DFT results

With r2SCAN meta-GGA, we obtain for the complex formed by a Si dopant on a Hf site and interstitial O (Si<sub>Hf</sub>–O<sub>i</sub>) in monoclinic HfO<sub>2</sub> (charge 0, at a 4-fold site of O, C1 symmetry) a d(O–O) at the defect of 1.436 Å, a mean separation of the defect's silicon atom from 2 neighbouring oxygen atoms of 1.699 Å and a net spin magnetic moment of 0 μB. With r2SCAN+rVV10, we obtain for an O atom (bonded to O, and to Ti of the surface; accepting an H bond from O; one of 2 alike) of intact adsorbed O3 on O/TiN(111) (1 ML in bulk-continuation N sites, 1/3 of the O present as OH) (coverage 1.08 per nm²) (remark: an idealized termination; at best metastable, as a reacted form is lower; a bond of the surface opens) a length of the O–O bond of 1.47 Å, a d(O–Ti_surf) of 1.91 Å, a H···A hydrogen-bond length (accepted from O) of 2.25 Å and a z − z(top heavy atom of the adsorbate-free surface) of 2.3 Å. With RPBE at r2SCAN's lattice, we obtain for Zr on In's site next to interstitial O in bixbyite In2O3 (Ia-3) (charge +1, C1 symmetry) a d(O–O) at the defect of 1.484 Å. With r2SCAN+rVV10, we obtain for a surface O atom (bonded to O and 2 Ga; 2.4 Å below the adsorbate-free surface's top heavy atom; one of 2 alike) beside reacted XeF2 (split into Xe (on Zn) and 2 × F (on Ga)) on bare a-InGaZnO<sub>4</sub> (coverage 0.86 per nm²) (remark: one small patch, and a learned potential made the glass; other products may be lower) a length of the O–O bond of 1.52 Å, a shortest O–Ga bond length of 1.88 Å and a d<sub>max</sub>(O–Ga) of 2.12 Å. Calculations on Ti on Ga's site next to interstitial O in beta-Ga2O3 (C2/m) (charge +1, at a 6-fold site of Ga and a 3-fold site of O, C1 symmetry) with RPBE at r2SCAN's lattice yield a d(O–O) at the defect of 1.507 Å. Calculations on an O atom (in C9H24HfN3O3; bonded to O and C; accepting 2 H bonds from O) of the adsorbed product of the step O-Hf(NEtMe)3* + O3 → O-Hf(NEtMe)2(NMeCHMe-OOOH)* (earlier: Hf(NEtMe)4 binds at O-H and loses NEtMe as HNEtMe) on α-cristobalite SiO2(101) with 4.9 single silanols per nm² (coverage 0.61 per nm²) with r2SCAN+rVV10 (remark: the product may have lower forms) yield a length of the O–O bond of 1.50 Å, a d_O-C of 1.52 Å, a length of the shortest hydrogen bond accepted from O (H to acceptor) of 1.74 Å and a z − z(top heavy atom of the adsorbate-free surface) of 1.3 Å. With r2SCAN+rVV10, we obtain for an O atom (in O2; bonded to O, and to Si of the surface) of reacted O3 (split into O (on Si) and O2 (on Ge and Si)) on (100)-oriented Si<sub>0.5</sub>Ge<sub>0.5</sub> in the 2×1 dimer reconstruction with one chemisorbed H at every dimer atom (coverage 0.82 per nm²) (remark: one random arrangement of the alloy; other products may be lower) a length of the O–O bond of 1.46 Å, a d(O–Si_surf) of 1.67 Å and a z − z(top heavy atom of the adsorbate-free surface) of 0.7 Å. Calculations on the complex formed by a Cl dopant on an O site and interstitial O (Cl<sub>O</sub>–O<sub>i</sub>) in corundum (Al<sub>2</sub>O<sub>3</sub>) (charge +1, C1 symmetry) with HSE06 at r2SCAN's lattice (remark: the structure may be metastable in r2SCAN) yield a d(O–O) at the defect of 1.386 Å. Calculations on an O atom (in HO2; bonded to O, and to 2 Zr of the surface) of reacted H2O2 (split into HO2 (on Zr) and H (on O)) on pristine (-111) facet of m-ZrO<sub>2</sub> (coverage 0.75 per nm²) with r2SCAN+rVV10 (remark: other products may be lower) yield a length of the O–O bond of 1.48 Å, a minimum O–Zr bond distance to the substrate of 2.22 Å, an O-Zr bond length to surface (max) of 2.60 Å and a z − z(top heavy atom of the adsorbate-free surface) of 0.3 Å. Calculations on an O atom (bonded to O, and to Ir of the surface; one of 2 alike) of intact adsorbed O3 on clean Ir(111) (coverage 0.98 per nm²) with r2SCAN+rVV10 (remark: at best metastable, as a reacted form is lower) yield a length of the O–O bond of 1.45 Å, a d(O–Ir_surf) of 1.98 Å and a z − z(top heavy atom of the adsorbate-free surface) of 2.0 Å. With RPBE at r2SCAN's lattice, we obtain for the complex formed by a Ta dopant on a Hf site and interstitial O (Ta<sub>Hf</sub>–O<sub>i</sub>) in HfZrO<sub>4</sub> (Pc, monoclinic) (polar orthorhombic phase, Hf and Zr in alternate (001) planes, charge +1, at a 3-fold site of O, C1 symmetry) a d(O–O) at the defect of 1.457 Å. Calculations on an O atom (bonded to O, and to Rh of the surface; one of 2 alike) of intact adsorbed O3 on bare Rh(111) (coverage 1.01 per nm²) with r2SCAN+rVV10 (remark: at best metastable, as a reacted form is lower) yield a length of the O–O bond of 1.45 Å, a d(O–Rh_surf) of 1.97 Å and a z − z(top heavy atom of the adsorbate-free surface) of 1.9 Å. With r2SCAN+rVV10, we obtain for an O atom (in HO2; bonded to O, and to Si of the surface; accepting an H bond from O) of reacted O3 (split into OH (with H from the slab, on Si) and HO2 (with H from the slab, on Si)) on Si-terminated (0001) surface of 4H-SiC with one hydrogen atom adsorbed on each terminal Si (coverage 1.02 per nm²) (remark: other products may be lower) a length of the O–O bond of 1.46 Å, a d(O–Si_surf) of 1.69 Å, a H···A hydrogen-bond length (accepted from O) of 2.07 Å and a z − z(top heavy atom of the adsorbate-free surface) of 1.6 Å. Calculations on an O atom (bonded to O, and to Si of the surface) of intact adsorbed O2 on bare C54-TiSi2(001) (coverage 0.64 per nm²) with r2SCAN+rVV10 (remark: the thin slab distorts; the surface is metastable, as it has a lower form; at best metastable, as a reacted form is lower) yield a length of the O–O bond of 1.45 Å, a d(O–Si_surf) of 1.73 Å and a z − z(top heavy atom of the adsorbate-free surface) of 1.7 Å. With r2SCAN+rVV10, we obtain for an O atom (in O2; bonded to O) of reacted O3 (split into O2 (on Si) and H2NO (with NH2 from the slab, with no bond to the surface)) on β-Si<sub>3</sub>N<sub>4</sub>(0001) surface with 6.0 NH<sub>2</sub> and 6.0 NH groups per nm² (coverage 0.67 per nm²) (remark: other products may be lower) a length of the O–O bond of 1.39 Å and a z − z(top heavy atom of the adsorbate-free surface) of 1.0 Å.